DFT results

Crystal, Space group, System, Functional, Remark, ⁶⁹Ga quadrupolar coupling constant C_Q [MHz], Voronoi atomic spin population ρ [electrons]
GaN, -, "vacancy-oxygen pair (VGa–ON), charge -1, spin 1/2, about C1 symmetry, nucleus: Ga with 4 N at 1.92 to 1.96 Å, 1.92 Å from the atom with the most spin", r2SCAN on HSE06 geometries, -, 13.4, -0.007
β-Ga₂O₃, C2/m, "carbon-carbon pair (CO–CO), charge -1, spin 1/2, on the O site with 3 Ga at a mean 1.87 Å and the O site with 3 Ga at a mean 1.87 Å, about C2h symmetry, nucleus: Ga with 5 O at 1.96 to 2.25 Å and 1 C at 1.99 Å, 1.99 Å from the atom with the most spin, mean of 2 alike", PBEsol on HSE06 geometries, -, -46.1, 0.002
monoclinic InGaZnO₄, P2/m, "oxygen-gallium pair (Oᵢ–Ga_Zn), Ga and Zn ordered in rows, charge 0, spin 1/2, about C1 symmetry, nucleus: Ga with 5 O at 1.88 to 1.92 Å, part of the defect, 1.88 Å from the atom with the most spin", DD-PBE0 on HSE06 geometries, this charge is never the stable one, 24.4, -0.009